Q: What does DFT-r2SCAN give for Zr-Al divacancy in ZrAl (Cmcm) (remark: not checked against measurements; uses lower magnetic states in which it wasn't relaxed)?
A: The association energy for Al vacancy and Zr vacancy (> 0 is attractive) is 0.73 eV.

Q: What does r2SCAN+rVV10//rev-vdW-DF2 give for SiN(CH$_3$)$_2$ adsorbed on the Co/Si-terminated CoSi(100) surface (remark: the same calculation in rev-vdW-DF2 missed its lab check; the slab's lower magnetic state isn't used)?
A: The formation energy with CH$_4$(g), NH$_3$(g), SiH$_4$(g) and H$_2$(g) as reference species is 0.87 eV.

Task: estimate the rev-vdW-DF2//r2SCAN+rVV10 result for the reaction Hf* + 4 Cl* + 4 C2H6(g) → Hf vacancy + Hf(C2H5)4(g) + 4 HCl(g) at a top Hf atom (originally bonded to 4 O and 3 Cl) on chlorinated m-HfO$_2$($\bar{1}$11) with 9.2 Cl/nm² (1.31 nm^2 surface supercell) (remark: r2SCAN+rVV10 missed its lab check on which materials etch; includes the strain of a crowded layer; may include a rearrangement of the surface).
Answer: overall energy of reaction per atom etched 9.84 eV

Task: estimate the optB88-vdW//r2SCAN+rVV10 result for bis(acetylacetonato)dioxomolybdenum adsorbed on Mo(110) (clean surface) (simulation cell cross-section 1.54 nm²) (remark: not checked against measurements; the adsorbed molecule has a nearly broken bond).
Answer: non-dissociative adsorption energy (negative if bound) -5.69 eV

Q: What does binary-encounter-Bethe (BEB) theory on Hartree-Fock orbitals with an ωB97M-V threshold give for gaseous Cu(NMe2)2 (name: bis(dimethylamido)copper) (remark: not checked against measurements; its ionization threshold is unsure; Hartree-Fock's electronic state may differ from DFT's)?
A: The electron-impact total ionization cross section (TICS) at 8 eV is 0.434 Å², the electron-impact total ionization cross section (TICS) at 10 eV is 1.11 Å², the electron-impact total ionization cross section (TICS) at 12 eV is 1.86 Å², the electron-impact total ionization cross section (TICS) at 15 eV is 3.40 Å², the electron-impact total ionization cross section (TICS) at 20 eV is 7.05 Å² and the electron-impact total ionization cross section (TICS) at 30 eV is 12.7 Å².

Task: estimate the PBEsol on r2SCAN+rVV10 geometries result for BaZrO$_3$ (perovskite, 8 f.u. cell, 4 Ca in place of Ba) (one quasi-random atomic arrangement, vanishing stress tensor, symmetry Pm, pseudo-cubic axes a, b, c from shortest to longest) (remark: this method missed its lab check).
Answer: high-frequency dielectric constant along a 4.84, ε^∞_bb 4.80 and optical-frequency dielectric constant for E ∥ c 4.85

Q: What does scalar-relativistic Hartree-Fock give for a single gas-phase pair of neutral Kr and Xe atoms (lowest state found, E(AB) − E(A) − E(B)) (remark: the same calculation in r2SCAN missed its lab check on noble gases' repulsion below 80 eV)?
A: The interatomic potential at 0.3 Å is 11302.4 eV, the interatomic potential at 0.35 Å is 7737.9 eV, the interatomic potential at 0.4 Å is 5342.2 eV, the interatomic potential at 0.45 Å is 3799.9 eV, the interatomic potential at 0.5 Å is 2800.8 eV and the interatomic potential at 0.6 Å is 1637.3 eV.

Q: What does CCSD(T)//ωB97X-D3(BJ) give for the gas-phase dissociative ionization e⁻ + Si2HCl5 → SiHCl2SiCl2 + Cl⁺ + 2 e⁻ (parent molecule: pentachlorodisilane) (remark: not checked against measurements)?
A: The thermochemical reaction threshold ΔE(0 K) is 17.49 eV.

Task: estimate the ωB97M-V/SMD//B3LYP-D4 with no outer waters and a literature proton hydration energy result for the reaction [RuF4(H2O)2]⁻(aq) ⇌ [RuF4(OH)(H2O)]²⁻(aq) + H⁺(aq) (remark: this method missed its lab check; the method's mean absolute error on like measurements is 4.1 log units).
Answer: ionisation constant pKa at 25 °C 9.9 and standard Gibbs free energy of reaction at 25 °C 56.6 kJ mol⁻¹

Task: estimate the DLPNO-CCSD(T)/CBS//B3LYP-D4 plus ωB97M-V/SMD solvation result for the aqueous reaction HF + [SiF3(OB(OH)3)]⁻ → SiF4 + [B(OH)4]⁻ (1 M undissociated species in pure water, implicit solvent only) (remark: ωB97M-V favors borates' fluorination far too much, to judge by measurements; the continuum hydrates HF too weakly; continuum solvation is poor at so high a charge).
Answer: Gibbs free energy of reaction at 25 °C 13.0 kJ mol⁻¹

Q: What does r2SCAN+rVV10//rev-vdW-DF2 give for Ru(Me-amd)2 adsorbed on Ru/Si-terminated CsCl-type RuSi(110) (Me-amd: N,N'-dimethylacetamidinate) (remark: the same calculation in rev-vdW-DF2 missed its lab check)?
A: The ΔE$_{form}$ (ref. Ru(s), CH$_4$(g), NH$_3$(g), H$_2$(g)) is 8.05 eV.

Task: estimate the r2SCAN-D4/SMD//B3LYP-D4 with no outer waters result for the aqueous conversion of [Zn(OH)(H2O)5]⁺ (octahedral, singlet) to [Zn(OH)(H2O)3]⁺ (tetrahedral, singlet) (balanced with H2O(l)) (remark: not checked against measurements).
Answer: ΔG⦵ at 25 °C 8.0 kJ mol⁻¹